Calculations on barium zinc fluoride (Cmc21) (+0.5% uniaxial strain along [100]) with DFT-r2SCAN yield a static relative permittivity of 12.2.

Calculations on HfSeTe (P3m1) with optB88-vdW yield a calculated energy band gap of 0.00 eV.